KPrTe2 (R-3m)
functional: r²SCAN
remark: 4f moments left out
net spin moment: 0.00 μ_B/atom

Cs$_2$Mn$_3$Ag$_{14}$ (R$\bar{3}$m)
functional: r²SCAN
net spin moment: 0.69 μ_B/atom

ZrTaNi$_2$Si$_2$ (P$\bar{6}$2m)
functional: r²SCAN
net spin moment: 0.00 μ_B/atom

LiRuGe (P$\bar{3}$m1)
functional: r²SCAN
net spin moment: 0.00 μ_B/atom